Simulation summary

According to rev-vdW-DF2, substitutional Br at a site 4.6 Å below the Nb(110) surface has a Br height above the topmost atoms of the clean surface of -4.73 Å, an off-centre displacement of the bromine atom of 0.15 Å, a d_min(Br–Nb) of 2.76 Å, a Br Bader charge of -0.80 e and a greatest distance moved by a host atom of 0.05 Å.
At the HSE06 level, the point defect B_As in monoclinic arsenic triselenide in P21/c (at the 4e position coordinated by 3 Se atoms, mean bond length 2.42 Å, using elemental reservoirs) (remark: a lower state may be missing; not checked against measurements) shows a defect formation energy at the valence band maximum (q = -2) of 4.67 eV.
At the r2SCAN+rVV10 level, a Pca2_1 ZrO2(001) ferroelectric capacitor with RuAl(110) top and bottom electrodes in short circuit (8 cation planes thick, CsCl-type RuAl strained to fit the film, abrupt single-domain model, polarization counted from cubic fluorite, at the interface that the polarization points toward) (remark: not checked against measurements) shows an areal density of O(film)–Al(electrode) contacts of 3.8 per nm², a closest O(film)···Al(electrode) contact of 1.93 Å, a mean interfacial bond length between film O and electrode Al of 1.96 Å, an areal density of O(film)–Ru(electrode) contacts of 6.3 per nm², a closest O(film)···Ru(electrode) contact of 2.11 Å and a mean interfacial bond length between film O and electrode Ru of 2.23 Å.
According to r2SCAN with semicore states, an O atom (bonded to 2 In and 2 Zn at 1.90 to 2.18 Å) in amorphous mixed oxide of indium, gallium and zinc in the atomic proportions 3:1:2 (melt-quench model no. 6, without defects) (remark: such values missed their lab check; a learned potential made the glass; the sign means little, as η is near 1) has a ¹⁷O quadrupole coupling constant (C_Q) of -2.27 MHz.